DFT results

yttrium scandate [P63/mmc, No. 194] (under biaxial strain of +1.5% in the (0001) plane) was studied in PET-OMat-S+D3(BJ) (machine-learned potential), where its strain energy per atom equals 5.122 meV per atom and its average of the two in-plane principal stresses (tension taken as positive) equals 3.925 GPa.
Within DFT-LDA, HfGeO4 [Cmmm] (+3% biaxial strain in the (001) plane) is found to have a d_max from O to its first coordination shell of 2.140 Å and a strain along the (001) plane normal of -1.709 %.
Within r2SCAN meta-GGA, ordered Sn0.2Si0.8C [I-4, No. 82] is found to have a static relative permittivity of 10.7.
Co4B3 [C2/c, No. 15] was studied in GGA-PBEsol, where its cell parameter a equals 6.241 Å, its unit-cell edge length b equals 4.844 Å, its c-axis lattice parameter equals 7.567 Å, its volumetric mass density equals 7.925 g cm⁻³, its mean distance to the closest neighbouring atom equals 1.946 Å and its lattice angle β of the conventional cell equals 100.8 degrees.